DFT results

Crystal & Space group & Case & Method & Remark & Result \\
\hline
B1 PbSe & - & point defect $\mathrm{Mo_{i}}$, chemical potentials referenced to the elemental phases & rev-vdW-DF2 with HSE06 band edges & a lower state may be missing; not checked against measurements & formation energy ΔE$_{f}$ with the Fermi level at the center of the bandgap 3.14 eV; most stable charge state with the Fermi level at midgap 4 e \\
Pca2₁ Hf$_{0.25}$Zr$_{0.75}$O$_{2}$ with 6.25% Sc on cation sites, compensated by vacancies on 1.56% of O sites & - & σ = 0, Zr$_{23}$Hf$_{7}$Sc$_{2}$O$_{63}$ SQS (one configuration), lowest path found for P reversal of 32 f.u., no constraint on the path & HSE06 on r²SCAN+rVV10 geometries & not checked against measurements; its saddle is one of uniform reversal & ferroelectric switching barrier 32.6 meV per formula unit \\
monoclinic HfO$_{2}$ & - & $\mathrm{Li_{i}}$-$\mathrm{Y_{Hf}}$, charge +1, spin 1/2, about C1 symmetry, nucleus: O with 2 Hf at 2.10 to 2.23 Å and 1 Y at 2.28 Å, with the most spin & DFT-HSE06 & a lower, rearranged state exists & site-projected net spin of p character (PAW sphere) 0.640 electrons \\
a-InGaZnO (In:Ga:Zn = 5:1:6) & - & O atom (bonded to 2 In and 2 Zn; 3.31 Å from the defect) at an O vacancy holding two H (charge +2; as one H on metal and a hydroxyl; the missing O was bonded to 2 In and 1 Ga; nearest metals Ga at 1.8 Å, In at 2.3 Å, In at 2.4 Å, Zn at 3.4 Å and Zn at 3.7 Å) & HSE06 on r²SCAN geometries & such values missed their lab check; a learned potential made the glass & C_Q(¹⁷O) -3.29 MHz \\
O vacancy near the SiO$_{2}$/Si$_{0.5}$Ge$_{0.5}$(001) interface, Si$_{0.5}$Ge$_{0.5}$ coherently strained to Si & - & 2.0 Å into the amorphous SiO2 from interface 1, total charge +1, reaction: among the atoms of Si-H-Si, a step that breaks Si-H and forms Si-Si and O-H & r²SCAN + harmonic transition-state theory & one path at one site in one model; a more direct path may be much lower; the products have a lower arrangement; only H's modes are counted; no tunnelling; not checked against measurements & deuterium kinetic isotope effect (k$_{H}$/k$_{D}$) for the backward reaction at 125 °C 4.6; deuterium kinetic isotope effect (k$_{H}$/k$_{D}$) for the backward reaction at 400 °C 2.6 \\
AlF$_{3}$ & - & primary F recoil, α-AlF$_{3}$, recoil atom with 2 Al neighbours, 176 atoms, 0 K, launched along [-0.81 -0.19 1 0.1] at 79° to the nearest bonded neighbour, passing 0.8 Å from the F atom 3.3 Å along the track, one 35.7 eV trajectory & RPBE on r²SCAN geometries & not checked against measurements; may depend on the cell's size, as an interstitial ended nearer an image of its vacancy & total formation energy of the relaxed residual defects 5.53 eV \\
Ir substituting for one Si atom in the top layer of the Ni/Si-terminated NiSi(010) surface & - & axes chosen so that b < a < c & RPBE on rescaled rev-vdW-DF2 geometries & the same calculation in rev-vdW-DF2 missed its lab check on pure metals; a host atom moved far off its site & substitution energy of Ir for Si relative to bulk Ir and bulk Si 1.11 eV; energy of segregation from the corresponding site 5.0 Å deep to this site (negative if favorable) -1.08 eV \\
Hf at the coincidence interface of Rh(111) with Ti-terminated TiN(111) & - & substituting on the most open Rh site, one solute atom per 1.00 nm², matched at 16:13 surface cells, rotated by 13.9°, TiN strained by -0.4% and -0.4% & DFT-r2SCAN & not checked against measurements; an idealized interface, with no sites tried inside the TiN & segregation energy ΔE$_{seg}$ from a bulk Rh substitutional site (negative if bound) 1.73 eV \\
ZrN & Fm$\bar{3}$m & tungsten atoms randomly occupying zirconium lattice sites, 2.9 defects per 100 lattice sites, i.e. 6% of the Zr sublattice, static lattice, directionally averaged & LDA + Kubo-Greenwood on PBEsol geometries & - & ρ$_{res}$ 18.4 uOhm cm; ratio of residual resistivity ρ$_{0}$ to defect content 6.4 μΩ cm per % of sites \\
single Ru adatom on monolayer h-BN under 1.5% of biaxial tension & - & - & r²SCAN+rVV10 & this method missed its lab check on barriers & E$_{d}$ (hopping, easiest direction) 0.382 eV \\
wurtzite AlN & P63mc & B on Al's site next to a vacancy of N, net spin 1 μB at charge +2 and 0 μB at charge +1 & DD-r²SCAN & such barriers missed their lab check, and real ones can be far lower & Marcus-theory energy barrier to electron capture, initial charge +2 2.44 eV; classical hole-capture energy barrier from the crossing of the configuration-coordinate curves, initial charge +1 0.20 eV; hole capture barrier from Marcus theory (initial charge state +1) 0.14 eV \\
SiH$_{2}$I$_{2}$(ads) → SiH$_{2}$I(ads) + I(ads) on Si-terminated IrSi(011), axes b < a < c, at an Cl precoverage of 8.9 nm⁻² & - & lateral cell area: 1.57 nm² & optB88-vdW//rev-vdW-DF2 & the same calculation in rev-vdW-DF2 missed its lab check on clean surfaces' barriers; DFT didn't follow the whole path & E$_{a}$ of the reverse step, with the products adsorbed apart as the reference 1.92 eV \\
α-Al$_{2}$O$_{3}$ & - & $\mathrm{Mg_{Al}}$-$\mathrm{C_{Al}}$, charge +3, C1 symmetry, local vibrational mode: the 2nd highest of 3 & DFT-r2SCAN & the ground state's spin is unsure & proportion of the vibrational mode's kinetic energy localised on the carbon of the defect 0.74; mode kinetic energy fraction on O at 1.30 Å from the defect's C 0.12; mode kinetic energy fraction on O at 1.31 Å from the defect's C 0.10; inclination to the c axis of the motion of the carbon atom in the defect 89 degrees \\
the gas-phase abstraction IrH(CO)4 + Cl → Ir(CO)4 + HCl & - & - & ωB97M-V//ωB97X-D3(BJ) & this method missed its lab check on transition metals' reaction enthalpies; strong spin-orbit coupling is left out & reaction enthalpy ΔH$_{r}$ (298 K) -118.5 kJ mol⁻¹; reaction Gibbs energy Δ$_{r}$G at 100 °C and 1 bar -126.4 kJ mol⁻¹; reaction Gibbs energy Δ$_{r}$G at 200 °C and 1 bar -128.4 kJ mol⁻¹; reaction Gibbs energy Δ$_{r}$G at 300 °C and 1 bar -130.3 kJ mol⁻¹; reaction Gibbs energy Δ$_{r}$G at 400 °C and 1 bar -132.1 kJ mol⁻¹ \\
4-layer MoS$_{2}$ with AbA BcB CbC BaB stacking & - & site letters run upward through the stack, cations lowercase and anions uppercase & optB86b-vdW & not checked against measurements; this method probably binds layers somewhat too strongly & binding energy per interface between layers 25.25 meV/Å^2 \\
a shorted capacitor of polar (Pca21) Hf0.5Zr0.5O2 (001) between Ti-ended TiN(111) electrodes & - & 8 cation planes thick, ordered alloy, rock-salt TiN strained to fit the film, abrupt single-domain model, polarization counted from cubic fluorite, polarized from bottom to top, with one added O atom between cation planes 2 and 3 from the bottom, one per 79 Å², neutral cell, planes counted from the interface that the polarization points away from & r²SCAN+rVV10 & not checked against measurements; the film became distorted at an interface & layer-resolved defect-induced band shift vs. E$_{F}$ (cation layer 1) 0.31 eV; layer-resolved defect-induced band shift vs. E$_{F}$ (cation layer 2) 0.49 eV; layer-resolved defect-induced band shift vs. E$_{F}$ (cation layer 3) 0.52 eV; layer-resolved defect-induced band shift vs. E$_{F}$ (cation layer 4) 0.53 eV; layer-resolved defect-induced band shift vs. E$_{F}$ (cation layer 5) 0.41 eV; layer-resolved defect-induced band shift vs. E$_{F}$ (cation layer 6) 0.25 eV \\
β-Si$_{3}$N$_{4}$(0001) with 6.0 × 10¹⁴ NH$_{2}$/cm² and 6.0 × 10¹⁴ NH/cm² & - & etch step (*N)2(*NH)Ge(NH2) + HCl(g) → (*N)2(*NH)GeCl + NH3(g) (HCl replacing NH2; Ge in place of the reacting Si atom), 1.50 nm² slab model & HSE06-D3(BJ)//r²SCAN+rVV10 with a ωB97M-V cluster correction & not checked against measurements; a proton is already shared or passed in the adsorbed state & E$_{ads}$ = E(surface + reactant) − E(surface) − E(reactant) -0.99 eV \\
(110) surface of tantalum carrying 3.3 F per nm² on the terrace & - & etch step *TaOF + *F → TaOF2(g) (the Ta is an adatom, and takes F from the terrace), A = 1.23 nm² per surface cell & RPBE//r²SCAN+rVV10 & not checked against measurements; the open-shell product is less sure & energy of reaction with the products at infinite separation 3.52 eV; negative of the adsorption energy of the gaseous product in its most stable adsorbed form found 3.35 eV \\
Ti(N(CH3)2)2Cl2 adsorbed on Si-terminated C54-TiSi2(111) precovered with 13.9 H per nm² & - & lateral cell area: 1.36 nm² & RPBE//rev-vdW-DF2 & the same calculation in rev-vdW-DF2 missed its lab check on clean surfaces; the surface itself rearranges; may include a further rebuilding of the surface & adsorbate binding energy (negative = attractive) 0.43 eV \\
aqueous cleavage of the Si-Si bond of Si(OH)3-SiH2PH2 (a cluster model of phosphorus-doped silicon) by HF & - & associative pathway, 3 additional explicit waters, etchant concentration 1 mol/L & ωB97M-V/SMD//B3LYP-D4 & this method missed its lab check & complexation free energy at 25 °C (reactant complex minus separated reactants) 23.7 kJ mol⁻¹; Gibbs free energy of the first transition state (Si-F bond formation) relative to the separated reactants at 25 °C 54.8 kJ mol⁻¹; Gibbs energy change from the separated reactants to the first intermediate (adduct) at 25 °C 38.3 kJ mol⁻¹; free energy of the second transition state (Si–Si bond breaking) with respect to the isolated reactants at 25 °C 76.0 kJ mol⁻¹; relative Gibbs energy ΔG of INT2 (bond cleaved, incoming group bound to the central atom, 25 °C, separated reactants as zero) 55.2 kJ mol⁻¹; TS3 free energy referenced to the free reactants (H transfer, 25 °C) 55.5 kJ mol⁻¹ \\
CO on the mixed silicon/titanium-terminated Ti$_{5}$Si$_{3}$ (0001) surface & - & - & rev-vdW-DF2 & this method missed its lab check on binding energies; the program warned about an electronic state & Gibbs free energy change on adsorption (harmonic) at 200 °C and 10 Pa -1.40 eV; Gibbs free energy change on adsorption (harmonic) at 300 °C and 10 Pa -1.15 eV; Gibbs free energy change on adsorption (harmonic) at 400 °C and 10 Pa -0.90 eV \\
Mg at the fcc Rh Σ9 (221)[1$\bar{1}$0] symmetric tilt GB & - & solute on the Rh site 2.4 Å away from the interface plane, boundary area of 0.87 nm² per solute atom & DFT-r2SCAN & this method missed its lab check & segregation energy ΔE$_{seg}$ from a bulk Rh substitutional site (negative if bound) -0.04 eV \\
amorphous InGaZnO4 of low density (5.24 g/cm³) & - & O atom (bonded to 2 In, 1 Ga and 1 Zn; 3.82 Å from the defect) at an O vacancy (charge +2; the missing O was bonded to 1 In, 1 Ga and 1 Zn; nearest metals Zn at 1.8 Å, In at 2.3 Å, Ga at 2.5 Å, Ga at 3.5 Å and In at 4.0 Å) & LAK on r²SCAN geometries & such values missed their lab check; a learned potential made the glass; includes a lasting rearrangement of the glass; the sign means little, as η is near 1 & C_Q(¹⁷O) -1.80 MHz \\
bare GaN(10-10) & - & band of the symmetric N-C stretch of CH3 bonded to N (mixed with the rock of CH3 bonded to N; one mode per cell) at the reacting site after the step SiMe3(NMe2) → SiMe3* + NMe2*, 1.0 nm² cell & DFT-PBEsol & not checked against measurements; the product may have lower forms; rough, from few k-points & infrared intensity per cell, sum of the two in-plane polarizations 42 km/mol \\
the reaction CCHCHCHCC* → CCCHCHCC* + H* on Ir(100) & - & - & optB88-vdW//rev-vdW-DF2 & not checked against measurements & Δ$_{r}$E for separately adsorbed species -0.32 eV \\
Cp adsorbed on Mo/Si-terminated tetragonal MoSi2(110) & - & - & rev-vdW-DF2 & this method missed its lab check & formation energy referenced to gas-phase CH$_{4}$ and H$_{2}$ 4.83 eV \\
amorphous In-Zn oxide (In:Zn = 5:1) & - & O atom (bonded to 3 In and 1 Zn; 3.31 Å from the defect) at an O vacancy holding one H (charge -1; as H on metal; the missing O was bonded to 3 In; nearest metals In at 1.7 Å, In at 2.0 Å, In at 2.3 Å, In at 2.9 Å and Zn at 3.4 Å) & DFT-r2SCAN & not checked against measurements; a learned potential made the glass; the structure isn't a minimum in HSE06; it may ionize in a larger cell; metals trap two of the electrons, and in HSE06 such forms are almost never as stable as charge +1; without the cell's charged background, about 0.2 eV higher per unit of positive charge; with the core hole its sign may differ & initial-state O 1s binding energy relative to the average for oxygen in the defect-free film 0.46 eV; initial-state ΔBE(O 1s) vs. the same atom without the defect 0.01 eV \\
amorphous ternary oxide containing gallium and zinc in a mole ratio of 5 to 1 & - & O atom (neighbours Ga at 1.82 Å (which has 4 O), Ga at 1.85 Å (3 O), Ga at 1.86 Å (5 O); 2.46 Å from the defect) at an O vacancy holding one H (charge -1; as H on metal; the missing O was bonded to 3 Ga; nearest metals Ga at 1.5 Å, Ga at 1.5 Å, Ga at 1.8 Å, Ga at 3.3 Å and Ga at 3.5 Å) & r²SCAN ΔSCF & not checked against measurements; a learned potential made the glass; metals trap two of the electrons; without the cell's charged background, about 0.2 eV higher per unit of positive charge & ΔBE(O 1s) relative to the O mean in the defect-free film -0.09 eV \\
aqueous AlF$_{2}$(H$_{2}$O)-OAl(OH)$_{2}$(H$_{2}$O) + OH⁻ reaction (Al–O cleavage, Al$_{2}$O$_{3}$ cluster model) & - & with 3 extra water molecules treated explicitly, 1 mol L⁻¹ etchant, via hydrolysis & r²SCAN-D4/SMD//B3LYP-D4 & this method missed its lab check; the change with temperature is unreliable; the metal has fewer neighbors than in many solids, so may react far more easily than its film; the metal may hold too few waters; ωB97M-V's barriers on metals are below measured ones; forms with a further bridge, which can be much lower, were left out & common logarithm of the transition-state theory (TST) rate per bond per second in 1 molar etchant at 80 °C 9.8 \\
zinc-blende ZnSe & F-43m & Gd on Zn's site & r²SCAN with HSE06 band edges + a hydrogenic model with r²SCAN's band mass & the host's gap may be too narrow; this method missed its lab check; 4f levels left out & charge-state transition level (+/0) referenced to the VBM 2.40 eV; charge-state transition level (+/0) under the CBM 0.02 eV \\
zinc-blende GaP & - & point defect $\mathrm{Nb_{Ga}}$, charge +1, spin 1/2, about D2d symmetry, nucleus: P with 4 Ga at 2.35 to 2.37 Å, 5.94 Å from the atom with the most spin, mean of 4 alike & DD-PBE0 on HSE06 geometries & the isotropic part lacks core polarization & A$_{iso}$(³¹P) -1.08 MHz; anisotropic part of the ³¹P hyperfine tensor, (A∥ − a$_{iso}$)/2 -0.68 MHz \\
alpha-Ge & - & point defect $\mathrm{Co_{i}}$, charge state +1, 2 unpaired electrons, free-carrier scattering neglected, defect concentration 1 × 10²⁰ cm⁻³ & r²SCAN + T-matrix and Boltzmann transport & this method missed its lab check on dopants that give free carriers; leaves out scattering by the defect's spin or reorientation & reduction in lattice thermal conductivity at 300 K 23 %; increase in inverse thermal conductivity at 300 K 4.9 m K/kW \\